DFT results

Task: estimate the HSE result for Ni4GaGe3 (Im-3m).
Answer: V/N 12.3 Å3/atom